Calculated properties

compound; symmetry; case; functional; remark; result
SnPb3Se3Te; P4mm; neutral Pb on the Te site, 32-atom supercell, referenced to the pure elements; rVV10; doubtful; E_f 1.74 eV
Pt3SrP; C2/m; La atom occupying a Sr lattice site, substituted fraction x = 1/6; LDA; doubtful: the cells may differ in a second way, such as a distortion that only some of them made, so their differences needn't come from the stated change; electronic DOS in a window of about ±0.4 eV centered on the Fermi energy 0.399 states/eV per atom
Al8Fe4Ca; C2/m; neutral B interstitial defect, 26-atom supercell, referenced to the pure elements; PBEsol; -; E_f 1.52 eV
In2Tl3I5; C2/m; -; PBEsol; doubtful; orientationally averaged effective hole mass (harmonic average) 0.295 m_0
TiP2S6; R3; -; PET-MAD-S 1.6+D3(BJ) (machine-learned potential); without LO-TO splitting; top zone-centre optical mode 546 cm-1
Cu2La2O5; Pbam; -; PBEsol+DMFT; -; "max. long-lived d moment (PM state) 0.779 μ_B; instantaneous d-shell moment (maximum over sites) 0.921 μ_B"
Pd6ZnIn5; C2/m; (010) surface, 20.5 Å film; HSE06; -; calculated Eg 0.00 eV
TaMo2S6; -; sheet; PBEsol; -; workfunction 5.82 eV
Heusler Rh2CuSn; Fm-3m; (110) surface, 4.3 Å film; r²SCAN+SOC; -; electronic DOS in a window of about ±0.2 eV centered on the Fermi energy 1.057 states/eV per atom
Ca2H3F; Pmc2_1; -; SCAN; doubtful; orientationally averaged effective hole mass (harmonic average) 2.408 m_0
orthorhombic mercuric oxide; -; -; r²SCAN+D3(BJ); -; 50th-percentile optical transition energy 5.707 eV
Bi2S2Se; -; I atom occupying a Se lattice site in a sheet, substituted fraction x = 1/7; rMS-RPBEl; doubtful: it includes the strain energy of another functional's geometry; substitutional energy 1.09 eV